We ran r2SCAN on intermetallic Sc$_{2}$MnPd (space group #123) and found that its perceptual lightness L* is 73, its a* is 7, its b* is 13 and its CIELAB chroma C* is 15.
When intermetallic PtAu$_{2}$Bi$_{4}$ (space group #65) is calculated with r2SCAN+rVV10, the n(Pt 5d) per atom summed over filled states is 9.1, the occupied Pt 5d band center relative to the Fermi level is -3.39 eV, the n(Au 5d) per atom summed over filled states is 9.6, the occupied Au 5d band center relative to the Fermi level is -4.78 eV, the n(Bi 6s) per atom summed over filled states is 1.9 and the occupied Bi 6s band center relative to the Fermi level is -11.03 eV.
When intermetallic Ba$_{6}$Mg$_{5}$Zn (space group #65) is calculated with r2SCAN, the perceptual lightness L* is 79, the a* is -5, the b* is 4 and the CIELAB chroma C* is 7.
We ran r2SCAN on intermetallic LaAg$_{6}$Al$_{6}$ (space group #71) and found that its modulus of rigidity (G) is 42.5 GPa, its modulus of elasticity in tension is 111 GPa, its Poisson coefficient is 0.31, its density ρ is 6.77 g/cc, its bulk modulus is 94.8 GPa and its universal anisotropy factor A$_{U}$ is 0.27.
When C$_{4}$H$_{5}$CdN$_{2}$O$_{4}$P (space group #14) is calculated with r2SCAN+rVV10, the m* of holes at 16° from the normal to (100) is 1.8 m₀, the hole band mass in a direction inclined at 16° to [001] is 3.3 m₀ and the hole eff. mass (b direction) is 4.6 m₀.
We ran r2SCAN on H3 Na1 O3 Zn1 (space group #106) and found that its ΔE$_{f}$ is -1.4 eV atom⁻¹.
When Ca$_{4}$IrGe (calcium iridium germanide) (space group #15) is calculated with r2SCAN, the net magnetization is 0.024 T and the P(E$_{F}$) is -14 %.
When intermetallic HfAgAu$_{6}$ (space group #12) is calculated with r2SCAN, the volume-normalized absorption cross section of a small nanosphere in water (400–700 nm) is 16 μm²/μm³ and the volume-normalized absorption cross section of a small nanosphere in water (700–1350 nm) is 5.2 μm²/μm³.
We ran r2SCAN+rVV10 on K$_{2}$NpTe$_{3}$ (potassium neptunium telluride) (space group #12) and found that its average Bader volume per K atom is 22.5 Å^3, its average Bader volume per Np atom is 22.8 Å^3 and its average Bader volume per Te atom is 52.0 Å^3.
We ran r2SCAN shifted to the HSE06 gap on Mg1 O3 S1 (space group #14) and found that its static refractive index n(0) is 1.70, its ε$_{∞}$ is 2.88, its n at 589 nm is 1.72, its long-wavelength Δn is 0.102, its optical anisotropy Δn (589 nm) is 0.109 and its Abbe number is 55.
We ran r2SCAN on MoCuP2 (space group P63/mmc) and found that its perceptual lightness L* is 75, its a* is -3, its b* is 1 and its CIELAB chroma C* is 3.
We ran r2SCAN+U on Fe$_{12}$O$_{13}$ (iron oxide) (space group #1) and found that its second-order elastic constant C$_{45}$ is 0.3 GPa, its second-order elastic constant C$_{46}$ is -1.4 GPa and its second-order elastic constant C$_{56}$ is 4.0 GPa.
We ran r2SCAN on Mg3Rh3In (space group R-3m) and found that its interband imaginary permittivity ε″ at 0.5 eV is 20, its interband imaginary permittivity ε″ at 0.75 eV is 19, its interband imaginary permittivity ε″ at 1 eV is 21, its interband imaginary permittivity ε″ at 1.25 eV is 24, its interband imaginary permittivity ε″ at 1.5 eV is 26 and its interband imaginary permittivity ε″ at 2 eV is 21.
We ran r2SCAN+U on AgCu2PdF8 (space group C2/m) and found that its n(F 2p) per atom summed over filled states is 5.7 and its occupied F 2p band center relative to the Fermi level is -4.17 eV.
We ran r2SCAN+rVV10 on V2CS2 (space group R-3m) and found that its unscreened plasma frequency is 3.22 eV, its RMS Fermi velocity is 4.20 ×10⁵ m/s, its interconnect figure of merit ρλ is 20.4 ×10⁻¹⁶ Ω m², its minimum plasma frequency is 1.32 eV, its ħω_p (max) is 3.83 eV and its ρλ product along the best axis is 14.4 ×10⁻¹⁶ Ω m².
When intermetallic Sr$_{3}$In (space group #123) is calculated with r2SCAN, the perceptual lightness L* is 83, the a* is -2, the b* is 21 and the CIELAB chroma C* is 21.
When C3 N2 V8 (space group #12) is calculated with r2SCAN, the bulk elastic modulus is 239 GPa.
When intermetallic La$_{3}$Ni$_{3}$Al (space group #63) is calculated with r2SCAN, the unscreened plasma frequency is 2.81 eV, the RMS Fermi velocity is 2.85 ×10⁵ m/s, the interconnect figure of merit ρλ is 18.9 ×10⁻¹⁶ Ω m², the minimum plasma frequency is 2.50 eV, the ħω_p (max) is 3.24 eV and the ρλ product along the best axis is 14.8 ×10⁻¹⁶ Ω m².
When Sc5Ru4Ga (space group P4/mmm) is calculated with r2SCAN, the perceptual lightness L* is 72, the a* is -4, the b* is 3 and the CIELAB chroma C* is 5.
We ran r2SCAN on Ba$_{2}$ScTaS$_{6}$ (barium scandium tantalum sulfide) (space group #14) and found that its energy separation between the two highest valence bands is 0.00 eV.
When intermetallic BaZn$_{3}$Al$_{4}$ (space group #123) is calculated with r2SCAN, the ħω_p (intraband, unscreened) is 5.45 eV, the lowest principal unscreened plasma frequency is 3.09 eV, the lowest bulk plasmon energy is 11.93 eV, the plasmonic figure of merit −ε′/ε″ at 633 nm is 0.00, the solar-weighted absorptance of an optically thick sample is 36 % and the daylight transmittance of a 10 nm film is 17 %.
When Li2Ag2Cl5 (space group Ima2) is calculated with r2SCAN, the partial DOS of Ag 4d states at E$_{F}$ per eV and Ag atom is 0.86 and the partial DOS of Cl 3p states at E$_{F}$ per eV and Cl atom is 0.52.
We ran r2SCAN on Hf$_{2}$AlGe$_{4}$ (hafnium aluminum germanide) (space group #115) and found that its V$_{zz}$ at the Hf nucleus is -6.20 ×10²¹ V/m², its η$_{Q}$(Hf) is 0.78, its unsigned quadrupole coupling constant (QCC) of Hf is 505 MHz, its highest NQR transition frequency for Hf is 101 MHz, its V$_{zz}$ at the Al nucleus is -0.14 ×10²¹ V/m² and its η$_{Q}$(Al) is 0.00.
When intermetallic CaSn (space group #63) is calculated with r2SCAN, the average Bader volume per Ca atom is 16.2 Å^3 and the average Bader volume per Sn atom is 44.5 Å^3.